Computed values

At the r²SCAN level, MoNa4O5 in P-1 shows a shear modulus μ of 38.0 GPa, an E of 92.5 GPa, a Poisson's ratio of 0.22, a mass per unit volume of 3.58 g/cc, a bulk modulus under hydrostatic loading of 54.1 GPa and a universal anisotropy index A^U of 0.32. According to r²SCAN, CaGaSnSr in Amm2 has a shear modulus μ of 28.5 GPa, an E of 68.4 GPa, a Poisson's ratio of 0.20, a mass per unit volume of 4.27 g/cc, a bulk modulus under hydrostatic loading of 37.9 GPa and a universal anisotropy index A^U of 0.17.